compound, space group, case, functional, remark, result
C2H8N4O3, "P2_1/c, no. 14", at 2 GPa, rVV10, doubtful, harmonic average of the effective mass of holes over crystal directions 3.230 m₀
MgAl2GeO6, "R3, no. 146", -, HSE06 hybrid DFT, doubtful, harmonic average of the effective mass of holes over crystal directions 2.025 m₀
Ca3YNP2, "Immm, no. 71", under uniaxial strain of -1.5% in the [001] direction, r2SCAN meta-GGA, -, harmonic average of the effective mass of holes over crystal directions 0.304 m₀; strain energy E_s 2.300 meV atom⁻¹; uniaxial stress (tension positive) -2.163 GPa
CuBS2, "P2_1, no. 4", under uniaxial strain of -0.75% in the [001] direction, DFT-LDA, -, harmonic average of the effective mass of holes over crystal directions 1.460 m₀
C6H5NO3, P21/m, at 1 GPa, DFT-LDA, -, harmonic average of the effective mass of holes over crystal directions 2.428 m₀
Sc2MoO6, I-42m, -, WC, -, harmonic average of the effective mass of holes over crystal directions 1.880 m₀; G_Hill 54.67 GPa; Hill-averaged Young's modulus 147.3 GPa; c11 200.4 GPa; c12 154.6 GPa
SrCaZr2O6, "I-42m, no. 121", -, r2SCAN+rVV10, -, harmonic average of the effective mass of holes over crystal directions 1.061 m₀
MgZrCoIn, "F-43m, no. 216", using the MgZrIrIn cell parameters, DFT (PBEsol), -, harmonic average of the effective mass of holes over crystal directions 1.106 m₀; G_Hill 37.48 GPa; Hill-averaged Young's modulus 98.62 GPa; c44 51.58 GPa; ν (Hill average) 0.316
BaMgAg2As2O8, "P-3, no. 147", using the BaMgAg2V2O8 cell parameters, TM, doubtful, harmonic average of the effective mass of holes over crystal directions 1.992 m₀
ScGeBiTe4, -, "sheet, biaxially strained in plane by +3%", vdW-DF2, -, harmonic average of the effective mass of holes over crystal directions 0.621 m₀; strain energy E_s 11.85 meV atom⁻¹; avg. in-plane σ_2D (tension > 0) 2.501 N/m
MgAl2O4, "R3m, no. 160", -, HSE06 hybrid DFT, doubtful, harmonic average of the effective mass of holes over crystal directions 2.091 m₀
GeI3, "R-3, no. 148", -, rev-vdW-DF2, -, harmonic average of the effective mass of holes over crystal directions 1.166 m₀
Na2SnBrI3, I4mm, -, r2SCAN meta-GGA, -, harmonic average of the effective mass of holes over crystal directions 0.142 m₀
BaAgBiTe3, "P2_1/m, no. 11", -, DFT (PBEsol), -, harmonic average of the effective mass of holes over crystal directions 0.881 m₀
SnP2O6F2, "P-3, no. 147", -, optPBE-vdW, doubtful, harmonic average of the effective mass of holes over crystal directions 3.447 m₀
AgAlS2, "P3m1, no. 156", +1.5% [1-100]/[0001] shear strain, DFT-LDA, -, harmonic average of the effective mass of holes over crystal directions 0.692 m₀; strain energy E_s 0.255 meV atom⁻¹; shear stress σ_s 0.325 GPa